- Sb4SeS5, free-standing 2D crystal: PBE+D3 (remark: doubtful: the cell and its end members may not have kept one structure) enthalpy of mixing from the two-dimensional end members Sb2S3 and Sb2Se3 of the same structure type -0.877 meV/atom
- gold sesquioxide (Au2O3) (No. 43), (010) surface, 6.4 Å thick layer: HSE06@PBE (remark: doubtful: the step to a band edge, which was taken from another method's bands, may not hold here) IP 7.37 eV
- ZrVSe4 (No. 7), (010) surface, 6.3 Å thick layer: PBEsol mean nearest-neighbour (NN) spacing 2.403 angstrom, film thickness t from the outermost nuclear positions 6.396 angstrom, minimum distance between any two atoms 2.332 angstrom
- L10 iron platinum (No. 123), neutral iron-on-platinum antisite (Fe_Pt), Fe-rich chemical potentials, 32 atoms per supercell, biaxial ε_∥ = +1.6% in (001): PBE E_form 0.40 eV
- Ag4Mg2Ge2Te5S3 (No. 1): LDA (remark: doubtful: it includes the strain energy of another functional's geometry) energy of mixing ΔE_mix (reference states: Ag2MgGeS4 and Ag2MgGeTe4, both in space group Ama2) 27.61 meV/atom
- InGa2As3 (No. 8): r2SCAN mass density 5.392 g/cc, mean nearest-neighbour (NN) spacing 2.481 angstrom, lattice parameter a 21.34 angstrom, unit-cell parameter b 4.105 angstrom, cell parameter along the c axis 7.136 angstrom, interaxial angle β in the conventional cell 109.3 °
- wurtzite indium monoantimonide (No. 186), (10-10) surface, 16.2 Å thick layer: PBE EA 4.21 eV [measured: InSb (F-43m): electron affinity 4.59 eV (300 K)]
- Sn2S3Te (No. 156), neutral tellurium-on-tin antisite (Te_Sn) (next to 6 S), 24 atoms per supercell, pure elements as reference: rev-vdW-DF2 E_form 1.45 eV
- 1T-titanium(IV) selenide, neutral lithium at an interstitial site (Li_i), supercell of 27 atoms: vdW-DF-cx density of electronic states g(E) within roughly 0.4 eV on either side of the Fermi level 0.340 states/eV per atom
- TaC (P3m1), neutral Ta vacancy (site 1 of 5), 30-atom cell: PBE density of electronic states g(E) within roughly 0.4 eV on either side of the Fermi level 0.396 states/eV per atom
- TiTaSi4 (No. 22), (110) surface, 8.3 Å thick layer: PBEsol surface formation energy 2.71 J m⁻²
- LaLiOS (No. 129), hafnium replacing lanthanum (Hf_La), with 25% hafnium: PBE0 (remark: doubtful: the k-mesh, or the interpolation on it, may be too coarse) total spin magnetic moment of the cell 0.500 μ_B, highest spin moment of any atom 0.123 μ_B